{"compound": "tetragonal GaPt9Mg2", "space_group": "P4/mmm, No. 123", "method": "DFT (r2SCAN)", "unscreened plasma energy of free electrons [eV]": 5.19, "least unscreened plasma energy over polarisations [eV]": 4.50, "lowest plasmon [eV]": 20.49, "sunlight absorbed by an opaque piece [%]": 35, "daylight through a 10 nm film [%]": 13, "width of hyperbolic range [eV]": 0.00}
{"compound": "monoclinic Zn4Au2Pd3", "space_group": "C2/m, No. 12", "method": "DFT (r2SCAN)", "unscreened plasma energy of free electrons [eV]": 7.13, "least unscreened plasma energy over polarisations [eV]": 6.44, "plasmonic quality −ε1/ε2 at 633 nm": 1.5, "sunlight absorbed by an opaque piece [%]": 27, "daylight through a 10 nm film [%]": 44, "width of hyperbolic range [eV]": 0.00}
{"compound": "CaLa3In12", "space_group": "P4/mmm", "method": "DFT (r2SCAN)", "unscreened plasma energy of free electrons [eV]": 5.34, "least unscreened plasma energy over polarisations [eV]": 5.04, "lowest plasmon [eV]": 11.70, "plasmonic quality −ε1/ε2 at 633 nm": 1.0, "sunlight absorbed by an opaque piece [%]": 26, "daylight through a 10 nm film [%]": 22}
{"compound": "LaYBiTe", "space_group": "R3m", "method": "r2SCAN+rVV10", "unscreened plasma energy of free electrons [eV]": 4.00, "least unscreened plasma energy over polarisations [eV]": 3.88, "lowest plasmon [eV]": 1.20, "width of clear window above plasmon [eV]": 0.10, "sunlight absorbed by an opaque piece [%]": 61, "daylight through a 10 nm film [%]": 47}